Computed values

crystal  symmetry  case  method  remark  charge-state transition level (3+/2+) referenced to the VBM [eV]  charge-state transition level (3+/2+) under the CBM [eV]  charge-state transition level (2+/−) referenced to the VBM [eV]  charge-state transition level (2+/−) under the CBM [eV]
tetragonal PbTiO3  P4mm  N on O's site, on the 2c site with 2 Ti neighbours at a mean 1.97 Å  HSE  the host's gap is unsure; not checked against measurements  0.39  2.75  0.80  2.34